MS1 run on K2LiP (Cmcm) finished: calculated band gap E_g = 1.13 eV
BEEF-vdW run on AgInS2 (Pmn21), (100) surface, 6.2 Å film finished: calculated band gap E_g = 1.34 eV; vs observed: bulk AgInS2 (chalcopyrite, I-42d): band gap 1.87 eV (300 K)
DFT (LDA) run on cesium strontium chloride (P4/mbm) finished: calculated band gap E_g = 4.76 eV
HISS run on Rb2Cd2OSe2 (C2/m), (010) facet, slab thickness = 6.4 Å finished: calculated band gap E_g = 2.78 eV
BLYP run on TiTaNbIr (F-43m) finished: calculated band gap E_g = 0.00 eV
DFT-HSE06 run on CoPd3 (P4/mmm), (110) facet, slab thickness = 5.7 Å finished: calculated band gap E_g = 0.00 eV
DFT-PBEsol run on Ca2Ag (Pnma), (110) surface, 3.5 Å film finished: calculated band gap E_g = 0.00 eV
DFT-HSE06 run on CoNi3 (P-6m2), (11-20) facet, slab thickness = 3.7 Å finished: calculated band gap E_g = 0.00 eV
DFT (LDA) run on MgY2Sc (P4mm), (110) facet, slab thickness = 14.9 Å finished: calculated band gap E_g = 0.00 eV
r2SCAN+D3(BJ) run on HfSn3S5Se3 (Pm), sheet, 1 layer finished: calculated band gap E_g = 0.64 eV
DFT-PBEsol run on Ti4MoNi (P4/mmm), (110) facet, slab thickness = 4.4 Å finished: calculated band gap E_g = 0.00 eV
HSE12 run on Cs2AgRhF6 (Fm-3m) finished: calculated band gap E_g = 4.44 eV
r2SCAN+D3(BJ)-ATM+SOC run on Mg2AuAg (Fm-3m), (110) facet, slab thickness = 13.9 Å finished: calculated band gap E_g = 0.00 eV
DFT-PBEsol run on Sr2Ca2Bi2S (I4/mmm) finished: calculated band gap E_g = 0.67 eV
PBEsol+SOC run on L10 FeNi (P4/mmm) finished: calculated band gap E_g = 0.00 eV
DFT-HSE06 run on TaNb8 (I4/mmm), (100) facet, slab thickness = 19.6 Å finished: calculated band gap E_g = 0.00 eV